* Pd12AgBi3 (P4/mmm), (001) surface: r²SCAN E_surf 1.13 J m-2
* LiHfAl6 (P4/mmm), (001) surface: r²SCAN E_surf 0.99 J m-2
* mercury(II) bromide iodide (HgIBr) (Cmc2₁), (023)-oriented surface: r2SCAN+rVV10 E_surf 0.23 J m-2
* Ta4Nb2W3 (P-3m1), (01-11) surface: r²SCAN E_surf 3.07 J m-2
* Ba₂CaSeO₆ (Fm-3m), (100)-oriented surface: r²SCAN E_surf 0.98 J m-2
* Ga₂GeS (I-42d), (211)-oriented surface: r²SCAN E_surf 0.70 J m-2
* Ba₂SiTe₄ (P2₁/m), (010)-oriented surface: r2SCAN+rVV10 E_surf 0.36 J m-2
* ZrSbH (P-6m2), (10-10)-oriented surface: r²SCAN E_surf 1.43 J m-2
* Ti₅Hg₂C₃ (R-3m), (0001)-oriented surface: GGA-PBEsol E_surf 1.70 J m-2
* potassium dinitramide (KN₃O₄) (P2₁/c), (13-1)-oriented surface: r²SCAN E_surf 0.13 J m-2
* Sc₂BiSe (P6₃/mmc), (11-28)-oriented surface: r2SCAN+rVV10 E_surf 0.99 J m-2
* HgCd5O6 (C2/m), (10-1) surface: r²SCAN E_surf 0.65 J m-2
* TbCd3 (P63/mmc), (11-20) surface: r²SCAN (remark: perhaps lowered by a distortion) E_surf 0.93 J m-2
* rock-salt rubidium iodide, (100)-oriented surface: r²SCAN E_surf 0.10 J m-2
* MnCuAl2 (I4/mmm), (112) surface: r²SCAN E_surf 1.21 J m-2
* Zn₁₈NiW₁₇N₃₆ (P3m1), (0001)-oriented surface, spin-paired calculation: r²SCAN E_surf 1.61 J m-2
* DyPdAuSi2 (I-4m2), (101) surface: r²SCAN E_surf 1.46 J m-2
* SrAcAl (P6₃/mmc), (0001)-oriented surface: r²SCAN E_surf 0.68 J m-2
* Sr3Sc2O6 (I4/mmm), (001) surface: r²SCAN E_surf 0.85 J m-2
* CdSn₂As₂ (R-3m), (0001)-oriented surface: r²SCAN E_surf 0.34 J m-2
* LaNiIn (P-62m), (10-10)-oriented surface, spin-paired calculation: r²SCAN E_surf 1.15 J m-2
* GdTiO₃ (Pnma), (010)-oriented surface: r²SCAN E_surf 1.55 J m-2
* Tl₂AsSe (P4/mmm), (001)-oriented surface: r²SCAN E_surf 0.27 J m-2
* Zr₅Te (C2/m), (20-1)-oriented surface: r²SCAN E_surf 1.40 J m-2